First-principles data

Within r2SCAN+U, monoclinic La1 Ni1 O6 Te1 (C2) is found to have a vibrational free energy (50 K) of 69 meV/atom, a vibrational free energy (100 K) of 67 meV/atom, a vibrational free energy (200 K) of 58 meV/atom, a vibrational free energy (298 K) of 42 meV/atom, a vibrational free energy (600 K) of -43 meV/atom and a vibrational free energy (1000 K) of -211 meV/atom.

Cs2PdC2 (P-3m1) was studied in r2SCAN, where its vibrational free energy (50 K) equals 51 meV/atom, its vibrational free energy (100 K) equals 43 meV/atom, its vibrational free energy (200 K) equals 16 meV/atom, its vibrational free energy (298 K) equals -20 meV/atom, its vibrational free energy (600 K) equals -171 meV/atom and its vibrational free energy (1000 K) equals -426 meV/atom.